Simulation summary

diffusion of the pair of substitutional Al and a vacancy on Hf sites along the (100) twin boundary in monoclinic HfO2, Q = -5
functional: DFT-PBEsol
remark: the same calculation in r2SCAN missed its lab check; no finite-size charge correction
migration barrier (along [010]): 3.13 eV
migration barrier (along [001]): 2.80 eV
migration barrier in the easiest direction minus the bulk's: -0.17 eV

amorphous InGaZnO4 with 6.9 OH per nm², band of the Ga-O stretch of O bonded to Ga and W (mixed with the W-O stretch of O bonded to Ga and W; one mode per cell) at the reacting site after the step O-H* + O-WF5* → (O)2WF4* + HF (earlier: WF6 binds at O-H and loses F as HF), 1.2 nm² cell
functional: r²SCAN+rVV10
remark: such values missed their lab check in r2SCAN+rVV10; one small patch, and a learned potential made the glass; the product may have lower forms
harmonic wavenumber: 495 cm-1
harmonic wavenumber with D in place of H: 496 cm-1